First-principles data

Q: What does rev-vdW-DF2 give for the decomposition of NiCl* to Ni* and Cl* on the (111) surface of NiSi$_{2}$, Si-terminated and precovered with 15.6 Ni per nm² (slab area 1.15 × 10⁻¹⁴ cm² per cell) (remark: this method missed its lab check on clean surfaces' barriers; the saddle has no imaginary mode on a rigid slab; the clean surface was searched harder than the layer)?
A: The ΔE$_{TS}$ relative to the clean surface (gas-phase reference for both) is 0.10 eV.

Q: What does transition-state theory on r²SCAN+rVV10 give for the reaction As-As + H2 → As-H + H-As of one molecule with one As-As bond in As$_{2}$Se$_{3}$ glass (chosen typical bond 2.54 Å, attacked As 2×Se + 1×As, leaving As 2×Se + 1×As at 86°, 96° to the bond) (remark: not checked against measurements; a learned potential made the glass; no tunnelling or back reaction)?
A: The log10 of the frequency factor in s⁻¹ at 25 °C, zero-point term included is 12.9, the base-10 logarithm of the unimolecular rate constant in s⁻¹ for reaction of the pre-reactive complex at 400 °C is 0.1, the log10 per-bond rate (s⁻¹, equilibrated with 1 bar of gas, 400 °C) is -6.5, the log10 of the frequency factor in s⁻¹ at 400 °C, zero-point term included is 12.2, the base-10 logarithm of the unimolecular rate constant in s⁻¹ for reaction of the pre-reactive complex at 900 °C is 4.9 and the log10 per-bond rate (s⁻¹, equilibrated with 1 bar of gas, 900 °C) is -0.8.

Task: estimate the BEEF-vdW + harmonic transition-state theory on rescaled rev-vdW-DF2 geometries and vibrations result for inward diffusion of F at the Mo(111) surface (1.9 F atoms/nm², from its most stable site on the surface to that up to 2.15 Å deep) (remark: not checked against measurements).
Answer: base-10 logarithm of the rate constant in s⁻¹ at 200 °C -49.6, base-10 logarithm of the rate constant in s⁻¹ at 300 °C -38.7 and base-10 logarithm of the rate constant in s⁻¹ at 400 °C -31.1

Task: estimate the r2SCAN result for a Ga atom (bonded to 4 O; 3.86 Å from the defect) at an O vacancy with one H 3.0 Å away (charge -1; as H on metal; the missing O was bonded to 3 Ga; the metals nearest to the vacant site are Ga at 1.5 Å, Ga at 1.8 Å, Ga at 2.3 Å, Ga at 3.2 Å and Ga at 3.5 Å) in Ga$_{2}$O$_{3}$ in the amorphous phase (remark: not checked against measurements; a learned potential made the glass; metals trap two of the electrons; without the cell's charged background, about 0.2 eV higher per unit of positive charge; with the core hole its sign may differ).
Answer: initial-state Ga 1s core-level binding energy shift relative to the Ga average in the defect-free film -0.22 eV and initial-state chemical shift of the Ga 1s XPS binding energy from the same atom's defect-free value 0.01 eV

Task: estimate the optB88-vdW//rev-vdW-DF2 result for H(ads) on Rh(211) with an existing CH$_{2}$CHCH$_{2}$ coverage of 2.8 nm⁻² (slab area 1.07 × 10⁻¹⁴ cm² per cell) (remark: the same calculation in rev-vdW-DF2 missed its lab check on clean surfaces).
Answer: E$_{f}$ [reference species: H$_{2}$(g)] -0.37 eV and change in E$_{ads}$ with respect to the pristine surface (positive = less strongly bound) 0.15 eV

Task: estimate the r²SCAN+rVV10 result for the etch step (*Ge)Ge(OH)3 + HF(g) → *GeH + GeF(OH)3(g) (HF breaking the last Ge-Ge back bond; once the site has reacted with 2 H2O) on H-terminated Ge(100)-(2×1) (one H per dimer atom) (simulation box with 1.28 nm² in-plane area) (remark: its k-points omit Γ, so the gap may be too wide).
Answer: energy of the highest occupied state of the initial slab, referenced to vacuum -4.89 eV and pre-reaction lowest unoccupied energy level of the slab with respect to vacuum -3.40 eV

Q: What does r2SCAN give for an In atom (bonded to 6 O; 3.86 Å from the defect) at interstitial H (charge -1; as a hydroxyl; nearest metals Zn at 2.5 Å, Zn at 2.6 Å, In at 2.7 Å, In at 2.7 Å and In at 2.8 Å) in amorphous In-Zn oxide (In:Zn = 5:1) (remark: not checked against measurements; a learned potential made the glass; it may ionize in a larger cell; metals trap two of the electrons, and in HSE06 such forms are almost never as stable as charge +1; without the cell's charged background, about 0.2 eV higher per unit of positive charge; with the core hole its sign may differ)?
A: The initial-state In 1s core-level binding energy shift relative to the In average in the defect-free film is 0.00 eV and the initial-state chemical shift of the In 1s XPS binding energy from the same atom's defect-free value is 0.10 eV.

Task: estimate the PBEsol ΔSCF on HSE06 geometries result for a Zr atom (bonded to 7 O at 2.00 to 2.57 Å; 4.2 Å from the defect's centre; 2.9 Å into the amorphous ZrO2 from the interface) at interstitial H (charge -1; 3.1 Å into the amorphous ZrO2 from the interface) in a stack of amorphous ZrO2 on amorphous SiO2 (remark: atoms' shifts narrowly missed their lab check; one small model of the interface).
Answer: ΔE$_{B}$(Zr 3d) relative to the same atom in the defect-free system -0.04 eV, Zr 3d core-level shift in the initial-state approximation, with respect to the same atom in the absence of the defect -0.04 eV and Zr 3d ΔBE, final-state part (with defect minus without, same atom) 0.00 eV